First-principles data

compound, space group, case, theory, result
VB3, R-3m, (11-23) surface plane, DFT-r2SCAN, specific surface energy 2.50 J/m^2
LaYNb2O2N4, Pmc21, (0 1 0) surface plane, DFT-r2SCAN, IP 5.08 eV
Hf3Se4, P63/m, (10-10) surface, DFT-r2SCAN, specific surface energy 0.71 J/m^2
PtVO4, Cmmm, -, r²SCAN+U, calculated E_gap 0.12 eV